Simulation summary

[PET-MAD-S 1.6+D3(BJ) (machine-learned potential)] tetragonal BaSiClF5 [I4mm]: E_f = -3.5 eV/atom